Computed values

Task: estimate the harmonic transition-state theory on r2SCAN+rVV10//rev-vdW-DF2 result for the reaction MoOCl3* → MoOCl2* + Cl* on Mo(110) precovered with 10.7 H per nm² (1.12 nm² cell) (remark: the same calculation in rev-vdW-DF2 missed its lab check on clean surfaces' barriers; the barrier may be too low, as DFT didn't follow the whole path; may be too fast, as any rise to the separated fragments isn't counted).
Answer: base-10 logarithm of the reaction probability per incident gas molecule at 300 °C, if not blocked by the layer 0.0

Q: What does r2SCAN ΔSCF on r2SCAN+rVV10 geometries give for a C atom (bonded to 3 H and C) of intact adsorbed EtOH on hydroxylated monoclinic HfO2(-111), with 2.3 terminal OH, 2.3 bridging OH and 2.3 H2O per nm² (coverage 0.76 per nm²) (remark: its lab check passed, but had no case like this)?
A: The C 1s BE (vs. E_vac of the adsorbate-free surface, one-point calibration to experiment) is 290.64 eV.